At the transition-state theory on optB88-vdW//r²SCAN+rVV10 level, the reaction C4H10O3P* → C4H10O2P* + O* at a full inhibitor layer of butylphosphonic acid (bound by BuPO3H2 → PC4H10O3* + ½ H2; 5.9 per nm²) on clean Mo(110) surface (cell footprint 1.54 nm²) (remark: r2SCAN+rVV10 missed its lab check on layers' densities and losses; a structure isn't fully relaxed; faster ways of decomposing weren't searched; other bonds change too; the product can fall back, so it assumes a further step that takes 1 s; the products may lie far above their lowest places) shows a log10 of the site-normalised net rate (s⁻¹) at 150 °C, parallel reactions not considered of -3.7, a log10 of the site-normalised net rate (s⁻¹) at 250 °C, parallel reactions not considered of -1.3, a log10 of the site-normalised net rate (s⁻¹) at 350 °C, parallel reactions not considered of -1.0 and a log10 of the site-normalised net rate (s⁻¹) at 450 °C, parallel reactions not considered of -0.9.